Formula; System; Method; Remark; Reaction threshold energy from thermochemistry at 0 K [eV]
the gas-phase ion-pair formation e⁻ + TeS2 → TeS⁺ + S⁻ + e⁻; -; PBE0-D3(BJ)//ωB97X-D3(BJ); not checked against measurements; 9.27
electron-induced dipolar dissociation of gaseous CrOF₄ into F⁻ and CrOF₃⁺; -; B2GP-PLYP-D3(BJ)//ωB97X-D3(BJ); not checked against measurements; 9.36
gas-phase electron–RuF₂(CO)₂ collision process yielding the RuF(CO)₂⁺ fragment ion, a neutral F atom and 2 free electrons; -; PBE0-D3(BJ)//ωB97X-D3(BJ); "not checked against measurements; a ground state's spin is unsure"; 12.41
electron-induced dipolar dissociation of gaseous MoI₂ into I⁻ and MoI⁺; -; ωB97M-V//ωB97X-D3(BJ); not checked against measurements; 7.38
the gas-phase dissociative ionization e⁻ + SO2Cl → SO2⁺ + Cl + 2 e⁻; -; ωB97M-V//ωB97X-D3(BJ); not checked against measurements; 12.79
gas-phase dissociative ionization e⁻ + RhMe(CO)2 → RhMe(CO)⁺ + CO + 2 e⁻; -; r²SCAN-D4//ωB97X-D3(BJ); not checked against measurements; 9.64
SF₄Br⁺ (weakly bound adduct) + F⁻ channel in electron-impact dipolar dissociation of gas-phase SF₅Br; -; B2GP-PLYP-D3(BJ)//ωB97X-D3(BJ); not checked against measurements; 9.35
electron-induced dipolar dissociation of gaseous BaI₂ into I⁻ and BaI⁺; -; PBE0-D3(BJ)//ωB97X-D3(BJ); not checked against measurements; 5.82
dipolar dissociation (DD) channel e⁻ + InH(NH₂)₂ → [NH₂]⁻ + [InH(NH₂)]⁺ + e⁻ (gas phase); -; r²SCAN-D4//ωB97X-D3(BJ); "not checked against measurements; a structure keeps a stray imaginary mode"; 9.13
the gas-phase dissociative ionization e⁻ + CoCp(PH3) → Co(PH3) + Cp⁺ + 2 e⁻; -; B2GP-PLYP-D3(BJ)//ωB97X-D3(BJ); "not checked against measurements; a ground state's spin is unsure"; 12.26
gas-phase dissociative electron attachment e⁻ + WCl5(SMe) → WCl5 + SMe⁻; -; B2GP-PLYP-D3(BJ)//ωB97X-D3(BJ); not checked against measurements; 0.04
dissociative electron capture by BH₂(NCO) in the gas phase giving BH₂ + NCO⁻; -; r²SCAN-D4//ωB97X-D3(BJ); not checked against measurements; 2.38
the gas-phase dissociative electron attachment e⁻ + AlH2(NH3) → AlH2⁻ + NH3; -; r²SCAN-D4//ωB97X-D3(BJ); not checked against measurements; 0.10
gas-phase dissociative electron attachment e⁻ + CoCp → Co⁻ + Cp; -; CCSD(T)//ωB97X-D3(BJ); not checked against measurements; 2.42
gas-phase dissociative ionization e⁻ + SbCl2(OEt) → SbCl2 + OEt⁺ (rearranged) + 2 e⁻; -; ωB97M-V//ωB97X-D3(BJ); not checked against measurements; 9.33
reaction ZrF₃(OH)(g) + e⁻ → ZrF₃(g) + OH⁺(g) + 2e⁻; -; PBE0-D3(BJ)//ωB97X-D3(BJ); not checked against measurements; 18.35
gas-phase dissociative ionization e⁻ + ZnEt2(SMe2) → ZnEt2 + Me2S⁺ + 2 e⁻; -; B2GP-PLYP-D3(BJ)//ωB97X-D3(BJ); not checked against measurements; 8.82
gas-phase DEA reaction GaOCl + e⁻ → GaO⁻ + Cl; -; PBE0-D3(BJ)//ωB97X-D3(BJ); not checked against measurements; 1.23
gas-phase dissociative electron attachment e⁻ + TiCl3(acac) → TiCl3⁻ + acac; acac: acetylacetonato; B2GP-PLYP-D3(BJ)//ωB97X-D3(BJ); not checked against measurements; 2.11
dissociative electron attachment to gas-phase ZnCl₂(OH₂) giving ZnCl(OH₂)⁻ (a weakly bound complex of fragments) + Cl; -; B2GP-PLYP-D3(BJ)//ωB97X-D3(BJ); not checked against measurements; 2.32
the gas-phase dissociative electron attachment e⁻ + GeBrI → GeI⁻ + Br; -; r²SCAN-D4//ωB97X-D3(BJ); not checked against measurements; 1.85
electron-induced dipolar dissociation of gaseous SnH(SiH₃) into H⁻ and Sn(SiH₃)⁺; -; ωB97M-V//ωB97X-D3(BJ); not checked against measurements; 8.90
NH + Cl⁻ channel of DEA to gaseous NHCl; -; PBE0-D3(BJ)//ωB97X-D3(BJ); not checked against measurements; -0.77
gas-phase ion-pair formation e⁻ + Al(OMe)3 → Al(OMe)2⁺ + OCH3⁻ + e⁻; -; PBE0-D3(BJ)//ωB97X-D3(BJ); not checked against measurements; 10.17